rev-vdW-DF2//r²SCAN+rVV10 run on bulk solid phase of GaF3 (space group R-3c), etch reaction GaF3(s) + 2 CO(g) → GaF3(CO)2(g) (remark: only r2SCAN+rVV10 has a lab check's verdict) finished: total reaction energy per atom removed = 1.43 eV
r²SCAN+rVV10 run on bulk solid phase of CuO (space group P21/c), etch reaction CuO(s) + 2 HCl(g) + PMe3(g) → CuCl2(PMe3)(g) + H2O(g) (remark: r2SCAN+rVV10 distorts this crystal's cell) finished: total reaction energy per atom removed = -1.31 eV